Computed values

When a Zn atom (bonded to 4 O; 3.72 Å from the defect) at an O vacancy holding one H (charge -1; as H on metal; the missing O was bonded to 3 In and 1 Zn; nearest metals Zn at 2.1 Å, In at 2.3 Å, In at 2.5 Å, In at 2.5 Å and In at 2.8 Å) in low-density amorphous InGaZnO₄ (5.53 g/cm³) is calculated with HSE06 on r2SCAN geometries (remark: such values missed their lab check; a learned potential made the glass; it may ionize in a larger cell; metals trap two of the electrons, and in HSE06 such forms are almost never as stable as charge +1), the quadrupole coupling C_Q of ⁶⁷Zn is -29.2 MHz.